At the LAK ΔSCF on r2SCAN geometries level, a Ga atom (neighbours O at 1.84, 1.85, 1.86 and 1.86 Å; nearest metal In at 3.04 Å; 1.95 Å from the defect) at an O vacancy (charge +2; the missing O was bonded to 2 In, 1 Ga and 1 Zn; nearest metals Zn at 1.9 Å, Ga at 2.0 Å, In at 2.3 Å, In at 3.1 Å and In at 3.6 Å) in amorphous InGaZnO4 of low density (5.24 g/cm³) (remark: not checked against measurements; a learned potential made the glass; includes a lasting rearrangement of the glass; without the cell's charged background, about 0.2 eV higher per unit of positive charge) shows a ΔBE(Ga 2p) relative to the Ga mean in the defect-free film of -0.57 eV. According to HSE06 ΔSCF on r2SCAN geometries, a Ga atom (neighbours O at 1.85, 1.91, 1.93 and 2.06 Å; H at 1.63 Å; nearest metal Ga at 2.92 Å; 1.63 Å from the defect) at an O vacancy holding two H (charge +2; as one H on metal and a hydroxyl; the missing O was bonded to 3 Ga; nearest metals Ga at 1.8 Å, Ga at 1.9 Å, Ga at 2.2 Å, Ga at 2.8 Å and Ga at 2.9 Å) in a-Ga2O3 (remark: not checked against measurements; a learned potential made the glass; without the cell's charged background, about 0.2 eV higher per unit of positive charge) has a ΔBE(Ga 2p) relative to the Ga mean in the defect-free film of 0.25 eV.